DFT results

Crystal  Space group  System  Method  Remark  Work function Φ [eV]
EuCrO₄ (europium chromium oxide)  I4₁/amd  (110) surface, 5.2 Å thick film  r2SCAN meta-GGA  -  4.74
Ca₂Pd₃ intermetallic  -  film with its surfaces parallel to the (110) planes, thickness t ≈ 9 Å  GGA-PBEsol  -  3.64
Y5ScAl4  P4/mmm  (110) surface, 5.0 Å film  WC  -  2.44
SrB2C2  -  (100) film, about 8 Å thick ({110} on the underlying tetragonal axes), with Ga for the outermost B  MGGAC  -  4.38
Cu₂Sn₃ intermetallic  -  film with its surfaces parallel to the (0001) planes, about 13 Å thick, with aluminum in place of the outermost tin  DFT-LDA  -  4.32
La₆CSb₂  -  film with its surfaces parallel to the (111) planes, thickness: approx. 12 Å, indexing: ordered cell, substitution: Sm for outermost La  GGA-PBEsol  -  2.82
CoAu₂AgIn intermetallic  P3m1  (112̄0) surface, 8.7 Å thick film  r2SCAN+rVV10  doubtful: the cells may differ in a second way, such as a distortion that only some of them made, so their differences needn't come from the stated change  4.59
Zn2InAl2  -  (100) film, about 10 Å thick (on the ordered crystal's own axes), with Sn for the outermost In  r2SCAN meta-GGA  -  4.50
LaAu intermetallic  Pnma  (001) surface, 11.8 Å thick film  r2SCAN+D3(BJ)-ATM  -  2.72
SrLa₂Cu₆ intermetallic  P6/mmm  (101̄0) surface, 6.4 Å thick film  GGA-PBEsol  -  3.37
Y3AuAl3Si2  P-62m  (10-10) surface, 6.0 Å film  GGA-PBEsol  -  3.06
Fe₂PtNi intermetallic  I4̄m2  (100) surface, 7.3 Å thick film  HSE06 hybrid DFT  -  4.32
Y₃RhAl₃Sn₂ intermetallic  P6̄2m  (101̄0) surface, 12.4 Å thick film  HSE06 hybrid DFT  -  3.37
(110) ordered Ta₀.₅Nb₀.₅W surface  P4/mmm  11.3 Å thick film  GGA-PBEsol  -  4.75
WNb₂S₄Se₂  -  Sb at the Se position (Sb_Se) in a sheet, 1 in every 8 substituted  vdW-DF3-opt2  doubtful  5.99
MgCuZn2Se4  I-42m  (100) surface, 5.6 Å film  r2SCAN+D3(BJ)  -  4.02
YPtAg2  I4/mmm  (100) surface, 8.0 Å film  HSE06 hybrid DFT  -  3.76
Ti₅Mn₄Co intermetallic  P4/mmm  (110) surface, 4.2 Å thick film  GGA-PBEsol  -  4.23
Bi₄Sb₂SeTe₈  -  Si at the Sb position (Si_Sb) in a sheet, 1 in every 4 substituted  MVS  -  5.13
YCuP (yttrium copper phosphide)  P6̄m2  (112̄0) surface, 11.7 Å thick film  r2SCAN+SOC  -  3.85
Y₆RhZn₅ intermetallic  Cmmm  (010) surface, 7.4 Å thick film  GGA-PBEsol  -  3.54
Rh2Ni3  Immm  (001) surface, 12.8 Å film  HSE12s  doubtful: the cells may be in different spin or electronic states, so their differences needn't come from the stated change  4.17
Ta₅Mn₄Fe intermetallic  P4/mmm  (110) surface, 8.6 Å thick film  HSE06 hybrid DFT  -  4.73
Nb₂Ru₃In intermetallic  P4/mmm  (110) surface, 9.0 Å thick film  BEEF-vdW  -  4.63
Nb₂V₂C₃ (niobium vanadium carbide)  C2/m  (001) surface, 10.0 Å thick film  SOGGA  -  3.79
VGe  P213  (001) surface, 4.8 Å film  r2SCAN meta-GGA  -  4.15
Pd6CuAl2  Fmmm  (001) surface, 6.1 Å film  HSE03  -  4.72
vanadium trichloride  C2/m  2D form, layer count 2  DFT-LDA  -  5.93
(100) AlBAs₂ surface  P4̄m2  9.1 Å thick film  GGA-PBEsol  -  4.71
MgSc₅Pt₄ intermetallic  P4/mmm  (110) surface, 9.4 Å thick film  r2SCAN meta-GGA  -  3.66
cobalt diselenide  -  film with its surfaces parallel to the (001) planes, thickness t ≈ 10 Å  DFT-LDA  -  5.29
MnIrCoAl  F-43m  (110) surface, 6.2 Å film  GGA-PBEsol  -  4.82